Computed values

Formula & Space group & Functional & VB spin splitting [meV] & Linear-in-k valence-band spin-splitting parameter [eV Å] & Conduction-band spin splitting [meV] & Conduction-band spin-splitting constant α [eV Å] \\
\hline
ThTe3 & P21/m & r2SCAN + SOC & 0.00 & 0.00 & 0.00 & 0.00 \\
C20H14F4N4O2 & P-1 & r2SCAN + SOC & 0.00 & 0.00 & 0.00 & 0.00 \\
CsPaCl14 (cesium protactinium chloride) & P1 & r2SCAN + SOC & 13 & 0.10 & 18 & 0.09 \\
KAc2(IO6)(O2) & P2/m & r2SCAN + SOC & 0.00 & 0.00 & 0.00 & 0.00 \\